{"compound": "sphalerite ZnSe", "system": "Pt_Zn", "method": "DFT (r2SCAN)", "remark": "this charge state isn't settled", "Pt–Se nearest-neighbour bond length for charge +1 [Å]": 2.49, "Pt off-site displacement, q = +1 [Å]": 0.05}